tetragonal In3Fe2Mn (space group P4/mmm) by HSE (remark: not the ground state) => density of electronic states g(E) within roughly 0.2 eV on either side of the Fermi level 0.281 states/eV per atom, spin polarization near EF -21.29 %, highest spin moment of any atom 3.892 Bohr magnetons
rhombohedral V2Ti5 (space group R-3m) by SCAN => density of electronic states g(E) within roughly 0.2 eV on either side of the Fermi level 1.308 states/eV per atom
orthorhombic ZnMgRu2Cr (space group Pmmn) by PET-OMat-S (machine-learned potential) => bulk modulus K 119 GPa
tetragonal MoV5C4 (space group P4/m) by SevenNet-l3i5 (machine-learned potential) => formation energy from the elements -0.28 eV atom⁻¹
monoclinic WMoHf2O10 (space group Pm) by r²SCAN => minimum first-shell distance around O 1.707 Å, longest O bond length in the first coordination shell 2.169 Å
triclinic Li4SiGeS6 (space group P1) by r²SCAN => average volume per atom 19.8 Å3/atom
orthorhombic Ga2AgBa (space group Cmcm) by PET-OMAD-S (machine-learned potential) => average volume per atom 24.1 Å3/atom
orthorhombic ZrAg2Cs2Se4 (space group C222), ordered, space group C222, 100% unlike pairs by LC-ωPBE => calculated VBM–CBM gap 7.18 eV